Calculated properties

* cubic calcium titanium trioxide (Pm-3m): rigid-ion Morse (force field) lowest optical phonon at the zone centre (negative if imaginary) 129.5 cm⁻¹
* ordered W0.5Mo0.5S2 (P-6m2): r2SCAN+D3(BJ) lowest optical phonon at the zone centre (negative if imaginary) 29.27 cm⁻¹
* BaMgIrO4 (I4mm): MACE-MPA-0 (machine-learned potential) lowest optical phonon at the zone centre (negative if imaginary) -176.3 cm⁻¹
* wurtzite aluminium nitride (P63mc), biaxially strained by -2.4% in the (0001) plane: PBEsol+D3(BJ) lowest optical phonon at the zone centre (negative if imaginary) 222.4 cm⁻¹
* HfRuN2 (P4/mmm): GGA-PBEsol lowest optical phonon at the zone centre (negative if imaginary) -141.4 cm⁻¹
* PbZnS2 (R3m): PET-OMat-S (machine-learned potential) lowest optical phonon at the zone centre (negative if imaginary) 32.75 cm⁻¹
* rhombohedral elemental antimony (R-3m), biaxially strained by +2.25% in the (0001) plane: PET-MAD-S 1.6 (machine-learned potential) lowest optical phonon at the zone centre (negative if imaginary) 108.2 cm⁻¹
* GaAl2PAs2 (I-4m2), biaxially strained by +3% in the (001) plane: r²SCAN lowest optical phonon at the zone centre (negative if imaginary) 87.13 cm⁻¹